Calculated properties

| Formula | Case | Method | Remark | Result |
|---|---|---|---|---|
| gas-phase reaction MoH2Cp2 + HOSiH2OSiH2OH → MoH(OSiH2OSiH2OH)Cp2 + H2 | second reactant: a molecular model of a pair of neighbouring silanols; surface modeled: silica | ωB97X-D3(BJ) | - | reacting Mo-H bond length in reactant 1 1.67 Å; Mo–H Mayer bond order in the first reactant (reacting bond) 0.84; Hirshfeld atomic charge on molybdenum in reactant 1 0.35 e; H-O distance (shorter reacting bond in the second reactant) 0.96 Å; H-O Mayer bond order (shorter reacting bond in the second reactant) 0.94; H-O distance (longer reacting bond in the second reactant) 0.97 Å |
| the reactant complex of the gas-phase abstraction MoH2Cp2 + NH2 → MoHCp2 + NH3 | doublet | ωB97X-D3(BJ) | - | r_Mo–H (bond cleaved in the reaction) 1.68 Å; MBO of the Mo–H bond that breaks in the reaction 0.84; N–H distance (bond formed in the reaction) 3.09 Å; Mayer bond order of the N–H bond formed in the reaction 0.00 |
| gas-phase silylation MoH2Cp2 + Si2H6 → MoH(SiH3)Cp2 + SiH4 | - | ωB97X-D3(BJ) | - | reacting Mo-H bond length in reactant 1 1.67 Å; Mo–H Mayer bond order in the first reactant (reacting bond) 0.84; Hirshfeld atomic charge on molybdenum in reactant 1 0.35 e; r_Si–Si (reacting bond, reactant 2) 2.33 Å; MBO of the reacting Si–Si bond in reactant 2 0.95; Hirshfeld atomic charge of Si at the reaction center in reactant 2 0.2 e |
| gas-phase reaction MoH2Cp2 + SiH3OSiOSiH3 → MoH(SiH(OSiH3)2)Cp2 | second reactant: a molecular model of a twofold Si, which is a silylene; surface modeled: silica | ωB97X-D3(BJ) | - | r_Mo–H (broken bond, product geometry) 3.35 Å; product Mayer bond order for the broken molybdenum–hydrogen bond 0.00; length of the newly formed Mo–Si bond in the product 2.46 Å; product Mayer bond order for the newly created Mo–Si bond 0.87; length of the newly formed Si–H bond in the product 1.49 Å; product Mayer bond order for the newly created Si–H bond 0.94 |
| the gas-phase silylation MoH2Cp2 + SiH4 → MoH(SiH3)Cp2 + H2 | - | ωB97X-D3(BJ) | - | reacting Mo-H bond length in reactant 1 1.67 Å; Mo–H Mayer bond order in the first reactant (reacting bond) 0.84; Hirshfeld atomic charge on molybdenum in reactant 1 0.35 e; H–Si bond length (reacting bond, second reactant) 1.48 Å; Mayer bond order of the reacting H-Si bond in the second reactant 0.96 |
| the transition state of the gas-phase silylation MoH2Cp2 + SiH2Cl2 → MoH(SiHCl2)Cp2 + H2 | singlet path | ωB97X-D3(BJ) | - | r_Mo–H (breaking bond) 2.42 Å; breaking-bond Mo-H MBO 0.12; r_H–Si (breaking bond) 2.71 Å; breaking-bond H-Si MBO 0.00; length of the forming Mo–Si bond 2.45 Å; Mayer bond order (MBO) of the Mo–Si bond being formed 0.93 |
| reactant complex of the gas-phase reaction MoH2Cp2 + B(OH)(OSiH3)2 → MoH(OB(OSiH3)2)Cp2 + H2 | singlet; second reactant: a molecular model of boron's hydroxyl; surface modeled: silica | ωB97X-D3(BJ) | - | r_Mo–H (bond cleaved in the reaction) 1.68 Å; MBO of the Mo–H bond that breaks in the reaction 0.82; r_H–O (bond cleaved in the reaction) 0.98 Å; MBO of the H–O bond that breaks in the reaction 0.85; Mo–O distance (bond formed in the reaction) 3.65 Å; Mayer bond order of the Mo–O bond formed in the reaction 0.00 |
| gaseous MoHCl3⁺ | doublet, cation of: trichlorohydridomolybdenum | ωB97X-D3(BJ) | - | Mo–H distance 1.643 Å; center-to-ligand d<sub>min</sub>(Mo–Cl) 2.140 Å; longest Mo–Cl distance from the central atom to a ligand 2.156 Å; narrowest Cl–Mo–Cl angle 113 degrees; θ<sub>max</sub>(Cl–Mo–Cl) 128 degrees; minimum Cl-Mo-H angle 98 degrees |
| gaseous MoH(CO)2 | name: dicarbonylhydridomolybdenum | ωB97X-D3(BJ) | - | Mo–H distance 1.685 Å; distance from central Mo to ligand C 1.908 Å; C–Mo–C valence angle 77 degrees; C–Mo–H angle 91 degrees |
| reactant complex of the gas-phase reaction MoH2Cp2 + HOSiH2OSiH2OH → MoH(OSiH2OSiH2OH)Cp2 + H2 | singlet; path: proton relay through the neighboring OH; second reactant: a molecular model of a pair of neighbouring silanols; surface modeled: silica | ωB97X-D3(BJ) | - | r_Mo–H (bond cleaved in the reaction) 1.68 Å; MBO of the Mo–H bond that breaks in the reaction 0.84; H-O distance (shorter bond that the reaction breaks) 0.97 Å; H-O Mayer bond order (shorter bond that the reaction breaks) 0.88; H-O distance (longer bond that the reaction breaks) 0.98 Å; H-O Mayer bond order (longer bond that the reaction breaks) 0.88 |
| gas-phase protolysis MoH2Cp2 + HCl → MoHCp2Cl + H2 | - | ωB97X-D3(BJ) | - | reacting Mo-H bond length in reactant 1 1.67 Å; Mo–H Mayer bond order in the first reactant (reacting bond) 0.84; Hirshfeld atomic charge on molybdenum in reactant 1 0.35 e; H–Cl bond length (reacting bond, second reactant) 1.28 Å; Mayer bond order of the reacting H-Cl bond in the second reactant 0.99 |
| gaseous MoHCl⁺ | sextet, rearranged, cation of: chlorohydridomolybdenum | ωB97X-D3(BJ) | - | Mo–H distance 3.122 Å; Mo–Cl distance 2.556 Å; Cl–Mo–H angle 24 degrees |
| reactant complex of the gas-phase ligand exchange MoH2Cp2 + AlI3 → MoHCp2I + AlHI2 | S = 0 | ωB97X-D3(BJ) | - | r_Mo–H (bond cleaved in the reaction) 1.66 Å; MBO of the Mo–H bond that breaks in the reaction 0.67; r_Al–I (bond cleaved in the reaction) 2.53 Å; MBO of the Al–I bond that breaks in the reaction 1.05; Mo–I distance (bond formed in the reaction) 4.35 Å; Mayer bond order of the Mo–I bond formed in the reaction 0.04 |
| gaseous MoHI3 | - | PBE0-D3(BJ) | - | coordination bond length Mo-H, central atom to ligand 1.650 Å; coordination bond length Mo-I, central atom to ligand 2.563 Å; IAO charge on the central Mo 0.67 e; central-atom Mo charge from Bader charge analysis 1.26 e |
| gaseous MoH(CO)2⁺ | triplet, cation of: dicarbonylhydridomolybdenum | ωB97X-D3(BJ) | a ground state's spin is unsure | Mo–H distance 1.652 Å; distance from central Mo to ligand C 1.999 Å; C–Mo–C valence angle 87 degrees; C–Mo–H angle 77 degrees |
| gas-phase reaction MoH2Cp2 + cyclo[OSiH2OSiH2OSiH2] → MoH(OSiH2OSiH2OSiH3)Cp2 | second reactant: a molecular model of a siloxane ring of three Si; surface modeled: silica | ωB97X-D3(BJ) | - | r_Mo–H (broken bond, product geometry) 3.89 Å; product Mayer bond order for the broken molybdenum–hydrogen bond 0.00; length of the newly formed Mo–O bond in the product 2.08 Å; product Mayer bond order for the newly created Mo–O bond 0.57; length of the newly formed Si–H bond in the product 1.48 Å; product Mayer bond order for the newly created Si–H bond 0.93 |